formula; case; functional; remark; stable charge across the gap of In0.5Ga0.5As [e]
near-interface V_O–Cl defect at Al2O3 on the cation-terminated In0.5Ga0.5As(001) surface; 0.1 Å into In0.5Ga0.5As from interface 1 (cation-terminated top (001) face of In0.5Ga0.5As, in contact with Al2O3); r²SCAN; "one site in one model; shallow levels aren't counted; includes a wider rearrangement of the stack"; 1
As vacancy near the interface of pseudomorphic In0.5Al0.5As on In0.5Ga0.5As(001); In0.5Al0.5As side of interface 1, d = 5.1 Å, NN = 2 Al + 2 In; HISS; "one site in one model; shallow levels aren't counted"; 1